First-principles data

With PBEsol ΔSCF on r2SCAN+rVV10 geometries, we obtain for a surface Al atom (bonded to 3 O, and to Cl of the adsorbate; 0.2 Å below the adsorbate-free surface's top heavy atom) beside intact adsorbed AlCl3 on bare amorphous Al2O3 (coverage 0.90 per nm²) (remark: its lab check passed, but had no case like this; one small patch, and a learned potential made the glass; partly dissociated, with a bond stretched by over 18%; a bond of the surface opens) a XPS chemical shift of Al 2p3/2 from the substrate component of 0.47 eV. With r2SCAN meta-GGA, we obtain for an O atom (bonded to 3 In; 3.15 Å from the defect) at an O vacancy (charge +2; the missing O was bonded to 4 In; nearest metals In at 2.2 Å, In at 2.4 Å, In at 2.7 Å, In at 2.8 Å and In at 3.5 Å) in a-In–Ga–Zn–O with cation ratio In:Ga:Zn = 10:1:1 (remark: not checked against measurements; a learned potential made the glass; without the cell's charged background, about 0.2 eV higher per unit of positive charge; with the core hole its sign may differ) an O 1s binding energy shift in the initial-state approximation, relative to the O mean in the pristine film of -0.31 eV and an initial-state chemical shift of the O 1s XPS binding energy from the same atom's defect-free value of 0.27 eV. With r2SCAN meta-GGA, we obtain for a Ga atom (bonded to 4 O; 3.21 Å from the defect) at an O vacancy (charge +2; the missing O was bonded to 1 Ga and 2 Zn; nearest metals Zn at 1.9 Å, Ga at 2.2 Å, Zn at 2.6 Å, Ga at 3.2 Å and Ga at 3.9 Å) in amorphous Ga-Zn oxide (Ga:Zn = 1:2) (remark: such values missed their lab check; a learned potential made the glass; includes a lasting rearrangement of the glass) a quadrupole interaction constant C_Q of the ⁷¹Ga nucleus of -18.1 MHz and an asymmetry parameter of the nuclear quadrupole interaction of 0.33. With r2SCAN meta-GGA, we obtain for interstitial hydrogen in amorphous indium tin zinc oxide (In:Sn:Zn = 4:1:1) (150-atom sample no. 1) (remark: a learned potential made the glass; the activation energy is too high, to judge by measurements on In-Ga-Zn oxides) a long-range Em from the lowest-energy site in the +1 charge state of 1.19 eV. Calculations on the transition state for the gas-phase protolysis reaction WO(CH3O)2F2 + CH3OH → WO(CH3O)3F + HF (singlet path) with ωB97X-D3(BJ) yield a breaking W–F bond length of 2.33 Å, a Mayer bond order for the W-F bond being cleaved of 0.31, a breaking H–O bond length of 1.22 Å, a Mayer bond order for the H-O bond being cleaved of 0.45, a distance between the W and O atoms of the bond being made of 2.05 Å and a BO_Mayer(W–O) of the forming bond of 0.67. Calculations on a Zn atom (bonded to 4 O; 3.76 Å from the defect) at an O vacancy (charge 0; the missing O was bonded to 1 In and 3 Zn; nearest metals Zn at 1.7 Å, Zn at 1.9 Å, Zn at 2.0 Å, In at 2.6 Å and Zn at 3.1 Å) in a-InZnO (In:Zn = 1:5) with r2SCAN meta-GGA (remark: such values missed their lab check; a learned potential made the glass; it may ionize in a larger cell) yield an electric quadrupole interaction constant C_Q(⁶⁷Zn) of 14.7 MHz and an asymmetry parameter of the nuclear quadrupole interaction of 0.70. Calculations on an ordered monolayer of the thiol C11H22S (R-SH → RS* + ½ H2, R = undec-10-enyl) on bare Ir(111) with BEEF-vdW on rev-vdW-DF2 geometries (remark: not checked against measurements; a thicker slab probably binds a little more strongly; a small difference, which magnifies errors) yield a ΔE_rxn per additional molecule for a coverage change from 3.93 to 4.49 nm⁻² (exothermic if negative) of -1.6 eV and a ΔE_rxn per additional molecule for a coverage change from 4.49 to 5.24 nm⁻² (exothermic if negative) of -1.5 eV. With HSE06 hybrid DFT, we obtain for a Si dangling bond (backed by three N) with added F near the interface of Si3N4 on GaN(1-100) (4.5 Å into the amorphous Si3N4 from interface 1) (remark: one site in one model) a net spin magnetic moment in charge state 0 of 0.00 μB, a closest-neighbor bond length of the F atom, to Si, charge state 0 of 1.579 Å and a net atomic charge on the F atom from IAO population analysis, charge state 0 of -0.52 e. Calculations on [MoO2(C2HO4)2(H2O)] = [MoO2(C2H2O4)(C2O4)(OH)]⁻ + H⁺ in aqueous solution (ligand, in any protonation state: oxalate) with PBE0-D3(BJ)/SMD//B3LYP-D4 with no outer waters and a literature proton hydration energy (remark: the same calculation in ωB97M-V/SMD missed its lab check; the method's mean absolute error on like measurements is 4.1 log units) yield a pK_a at 25 °C of -6.1. Calculations on one H2 molecule in silicon-rich hydrogenated amorphous silicon nitride (SiN:H) with 13% H (modelled as Si52N56H16) (at one cell's bottleneck, in a ring of 6 Si and 4 N atoms, centred 1.81 Å from the nearest atom of the undisturbed glass, closest contact H to N 1.81 Å) with transition-state theory on r2SCAN+rVV10 (remark: not checked against measurements; the glass is a bond-switching model; uncertain by an order of magnitude or more; a real film may be far more permeable) yield a log10 permeability coefficient (mol m⁻¹ s⁻¹ Pa⁻¹) for that cell at 25 °C, dilute gas of -38.8, a log10 permeability coefficient (mol m⁻¹ s⁻¹ Pa⁻¹) for that cell at 200 °C, dilute gas of -29.3 and a log10 permeability coefficient (mol m⁻¹ s⁻¹ Pa⁻¹) for that cell at 400 °C, dilute gas of -24.5. With rev-vdW-DF2//r2SCAN+rVV10, we obtain for the reaction Ga* + 3 F* + 3 NH3(g) → Ga vacancy + Ga(NH2)3(g) + 3 HF(g) at a top Ga atom (originally bonded to 5 F) on GaF3(01-12) at its fivefold site (2.01 nm² cell) (remark: r2SCAN+rVV10 missed its lab check on which materials etch) a net reaction energy per atom removed of 5.08 eV. With DFT (PBEsol), we obtain for the band of the Si-O stretch of OH bonded to Hf and Si (one mode per cell) at the reacting site after the step O-H* + HfCl4 → O-HfCl3* + HCl on α-quartz SiO2(0001) surface with 9.7 geminal silanols/nm² (1.4 nm² cell) (remark: not checked against measurements; the product may have lower forms; less sure, as it couples to atoms that were held; rough, from few k-points) an IR intensity per cell summed over both in-plane directions of 170 km/mol. Calculations on an O atom (bonded to C; one of 3 alike) of intact adsorbed W(CO)6 on pristine (0001) facet of β-phase Si3N4 (coverage 0.67 per nm²) with HSE06 ΔSCF on r2SCAN+rVV10 geometries (remark: its lab check passed, but had no case like this; the surface is metastable, as it has a lower form) yield a binding energy Eb of the oxygen 1s level with respect to the vacuum level of the surface without adsorbates (calibrated to one measured line) of 536.72 eV. With RPBE on rescaled r2SCAN geometries, we obtain for a free-standing 1.22 nm thick (100) film of PtAl (P213) (10 atomic layers, both faces Al/Pt-terminated and cut 0.92 Å above the next Al/Pt layer, with 4.2 Cl atoms/nm² adsorbed in an ordered layer on the top face) (remark: this method missed its lab check on elements' work functions) an electron work function W, mean of the top and bottom sides of 5.03 eV. Calculations on a Zn atom (bonded to 3 O; to 4 O without the defect; 2.70 Å from the defect) at interstitial H (charge -1; as a hydroxyl; nearest metals Zn at 2.5 Å, Ga at 2.7 Å, Zn at 2.7 Å, In at 2.9 Å and In at 2.9 Å) in a-In–Ga–Zn–O with cation ratio In:Ga:Zn = 2:1:3 with LAK on r2SCAN geometries (remark: such values missed their lab check; a learned potential made the glass; it may ionize in a larger cell; metals trap two of the electrons, and in HSE06 such forms are almost never as stable as charge +1; includes a lasting rearrangement of the glass) yield an electric quadrupole interaction constant C_Q(⁶⁷Zn) of -22.6 MHz. With B3LYP-D4/C-PCM, we obtain for the second intermediate in the aqueous cleavage of the Si-Si bond of SiH(OH)2-SiH3 (a cluster model of silicon) by HF2⁻ with NH4⁺ (3 further explicit waters, etchant at 1 mol/L, its parts already together, associative path; at this point: with the bond broken and a new group on the center) a distance between the central Si and the leaving Si of 4.171 Å, an interatomic distance between Si and F in the new bond of 1.623 Å and an angle between the newly formed bond and the leaving-group bond of 81 degrees. Calculations on an O atom (neighbours Ga at 1.92 Å (which has 4 O), Ga at 1.93 Å (4 O), Zn at 2.22 Å (4 O), Zn at 2.25 Å (4 O); 1.72 Å from the defect) at an O vacancy (charge +2; the missing O was bonded to 2 Ga and 1 Zn; nearest metals Ga at 2.0 Å, Zn at 2.1 Å, Zn at 2.7 Å, Ga at 3.2 Å and Ga at 3.2 Å) in a-In–Ga–Zn–O with cation ratio In:Ga:Zn = 2:3:1 with LAK ΔSCF on r2SCAN geometries (remark: not checked against measurements; a learned potential made the glass; includes a lasting rearrangement of the glass; without the cell's charged background, about 0.2 eV higher per unit of positive charge) yield an O 1s XPS binding energy shift vs. the mean over O atoms in the defect-free film of 1.16 eV. With r2SCAN meta-GGA, we obtain for the recoil ejection of Hf from the surface of rearranged form of bare monoclinic HfO2(001), then modified (added HCl: 0.9 per nm²) (kick along the outward normal to the Hf atom, which has 5 Hf-O and 1 Hf-Cl bonds to the surface and lies 1.97 Å below the highest atom, 1.06 nm² cell at 0 K) (remark: not checked against measurements) a neutral Hf removal energy at frozen geometry of 24.25 eV. With HSE06 ΔSCF on r2SCAN geometries, we obtain for the Zr-Ti pair (Zr(Al)–Ti(Al)) in w-AlN (charge -2, atom: N with 2 Al at 1.78 Å, 1 Zr at 2.09 Å and 1 Ti at 2.10 Å, 2.1 Å from the defect) (remark: such values missed their lab check) a N 1s XPS chemical shift relative to the defect-free host of -2.32 eV. Calculations on a surface Co atom (bonded to 9 Co, and to C and Ga of the adsorbate; 0.2 Å above the adsorbate-free surface's top heavy atom) beside intact adsorbed GaMe3 on clean (0001) surface of cobalt (coverage 1.19 per nm²) with RPBE ΔSCF on r2SCAN+rVV10 geometries (remark: its lab check passed, but had no case like this; its calibration, in a metal, may not carry over; at best metastable, as a reacted form is lower; about the mean of a spin-split line) yield a Co 2p3/2 core-level binding energy relative to EF (calibrated against one experimental peak) of 778.12 eV. Calculations on gaseous BHMeCl (name: chloro(methyl)borane) with binary-encounter-Bethe (BEB) theory on G0W0 levels//ωB97X-D3(BJ) (remark: this method missed its lab check) yield a peak value of the total electron ionisation cross-section Q_ion of 8.80 Å². Calculations on an N atom (bonded to 6 Ti at 2.06 to 2.16 Å; 3.0 Å from the defect's centre; 1.1 Å into the electrode from the electrode's outer plane that the polarization points towards) at Cl on O's site (1.5 Å into the orthorhombic Hf0.5Zr0.5O2 from the electrode's outer plane that the polarization points towards) in a stack of o-phase Hf0.5Zr0.5O2 MIM stack (TiN(111) electrodes, O excess of 5.6 atoms nm⁻²) with LAK ΔSCF on r2SCAN geometries (remark: atoms' shifts narrowly missed their lab check; one small model of the interface; the oxide has a head-to-head domain wall) yield a ΔBE (N 1s, same atom, with defect minus without) of -0.10 eV. With r2SCAN meta-GGA, we obtain for P substituting for Si at the coincidence interface of tetragonal WSi2(110) with Ta-terminated WC-type TaN(0001) (substituting for Si 3.4 Å from the interface plane, one solute atom per 0.71 nm², matched at 4:9 surface cells, rotated by 0.2°, TaN strained by 3.1% and 2.3%) (remark: not checked against measurements; an idealized interface, with no sites tried inside the TaN) an energy change on moving the solute from a substitutional site in bulk WSi2 to the segregation site of -0.20 eV. Calculations on V_O near the m-ZrO2(001)/a-SiO2 interface (0.8 Å into the monoclinic ZrO2 from interface 2, at a site bonded to 2 Zr) with TASK (remark: one site in one model; the same calculation in HSE06 missed its lab check) yield a defect level (+2/+1) measured from the valence band edge of monoclinic ZrO2 of 3.39 eV, a defect level (+1/0) measured from the valence band edge of monoclinic ZrO2 of 3.93 eV and a defect level (0/-1) measured from the valence band edge of monoclinic ZrO2 of 4.65 eV.